Simulation summary

Crystal, System, Theory, Remark, Result
equilibrium between [Mn(C2H3O2)(H2O)4]⁺ + H2O and [Mn(C2H3O2)(OH)(H2O)4] + H⁺ in water, "ligand, in any protonation state: acetate", PBE0-D3(BJ)/SMD//B3LYP-D4 with no outer waters and a literature proton hydration energy, the same calculation in ωB97M-V/SMD missed its lab check; the method's mean absolute error on like measurements is 4.1 log units, negative base-10 logarithm of the acid dissociation constant at 25 °C 14.3
the aqueous equilibrium [Sn(C3H2O4)(H2O)2] ⇌ [Sn(C3H2O4)(OH)]⁻ + H2O + H⁺, "ligand, in any protonation state: malonate", ωB97M-V/SMD//B3LYP-D4 with 12 explicit outer waters plus a DLPNO-CCSD(T) correction found without them, the same calculation in ωB97M-V/SMD missed its lab check; the method's mean absolute error on like measurements is 1.9 log units, negative base-10 logarithm of the acid dissociation constant at 25 °C 5.7
[TiF(H2O)5]2+ = [TiF(OH)(H2O)4]+ + H+ (aqueous), -, r2SCAN-D4/SMD//B3LYP-D4 with no outer waters and a literature proton hydration energy, the same calculation in ωB97M-V/SMD missed its lab check; the method's mean absolute error on like measurements is 4.0 log units, negative base-10 logarithm of the acid dissociation constant at 25 °C 1.2
acid ionization of [Ti(C2O4)2(H2O)3] to [Ti(C2O4)2(OH)(H2O)]⁻ and H⁺ with loss of H2O in aqueous solution, "ligand, in any protonation state: oxalate", ωB97M-V/SMD//B3LYP-D4 with 12 explicit outer waters plus a DLPNO-CCSD(T) correction found without them, the same calculation in ωB97M-V/SMD missed its lab check; the method's mean absolute error on like measurements is 1.9 log units, negative base-10 logarithm of the acid dissociation constant at 25 °C -2.7
dissociation step [Au(C2H7NO)(H2O)]⁺ = [Au(C2H7NO)(OH)] + H⁺ (aqueous), "ligand, in any protonation state: ethanolamine", ωB97M-V/SMD//B3LYP-D4 with 12 explicit outer waters plus a DLPNO-CCSD(T) correction found without them, the same calculation in ωB97M-V/SMD missed its lab check; the method's mean absolute error on like measurements is 1.9 log units, negative base-10 logarithm of the acid dissociation constant at 25 °C 4.0
the aqueous equilibrium [Ga(C3H4N2)2(H2O)4]³⁺ ⇌ [Ga(C3H4N2)2(OH)(H2O)3]²⁺ + H⁺, "ligand, in any protonation state: imidazole", r2SCAN-D4/SMD//B3LYP-D4 with 12 explicit outer waters, the same calculation in ωB97M-V/SMD missed its lab check; the method's mean absolute error on like measurements is 2.6 log units, negative base-10 logarithm of the acid dissociation constant at 25 °C 1.3
dissociation step [Ru(HSO4)(H2O)5]⁺ = [Ru(SO4)(H2O)5] + H⁺ (aqueous), "ligand, in any protonation state: sulfate", ωB97M-V/SMD//B3LYP-D4 with no outer waters and a literature proton hydration energy, this method missed its lab check; the method's mean absolute error on like measurements is 4.1 log units; a structure keeps a stray imaginary mode, negative base-10 logarithm of the acid dissociation constant at 25 °C -4.5; ΔrG° at 25 °C -25.8 kJ mol⁻¹
acid ionization of [Ag(C2H3O2)(H2O)2] to [Ag(C2H3O2)(OH)]⁻ and H⁺ with loss of H2O in aqueous solution, "ligand, in any protonation state: acetate", LC-ωPBE-D3(BJ)/SMD//B3LYP-D4 with no outer waters and a literature proton hydration energy, the same calculation in ωB97M-V/SMD missed its lab check; the method's mean absolute error on like measurements is 4.1 log units, negative base-10 logarithm of the acid dissociation constant at 25 °C 11.4
acid ionization of [CeF4(H2O)4] to [CeF4(OH)(H2O)2]⁻ and H⁺ with loss of H2O in aqueous solution, -, PBE0-D3(BJ)/SMD//B3LYP-D4 with no outer waters and a literature proton hydration energy, the same calculation in ωB97M-V/SMD missed its lab check; the method's mean absolute error on like measurements is 4.1 log units, negative base-10 logarithm of the acid dissociation constant at 25 °C 7.1
acid dissociation [Au(C2H3O2)(H2O)] ⇌ [Au(C2H3O2)(OH)]⁻ + H⁺ in water, "ligand, in any protonation state: acetate", LC-ωPBE-D3(BJ)/SMD//B3LYP-D4 with no outer waters and a literature proton hydration energy, the same calculation in ωB97M-V/SMD missed its lab check; the method's mean absolute error on like measurements is 4.1 log units, negative base-10 logarithm of the acid dissociation constant at 25 °C 6.3
dissociation step [Pd(CH3N5)(OH)(H2O)2]⁺ = [Pd(CH2N5)(OH)(H2O)2] + H⁺ (aqueous), "ligand, in any protonation state: 5-aminotetrazolate", PBE0-D3(BJ)/SMD//B3LYP-D4 with no outer waters and a literature proton hydration energy, the same calculation in ωB97M-V/SMD missed its lab check; the method's mean absolute error on like measurements is 4.1 log units, negative base-10 logarithm of the acid dissociation constant at 25 °C 4.8
aqueous protolysis reaction [Ce(C4H5O6)(H2O)6]³⁺ ⇄ [Ce(C4H4O6)(H2O)6]²⁺ + H⁺, "ligand, in any protonation state: L-tartrate", ωB97M-V/SMD//B3LYP-D4 with no outer waters and a literature proton hydration energy, this method missed its lab check; the method's mean absolute error on like measurements is 4.1 log units, negative base-10 logarithm of the acid dissociation constant at 25 °C -5.4; ΔrG° at 25 °C -31.1 kJ mol⁻¹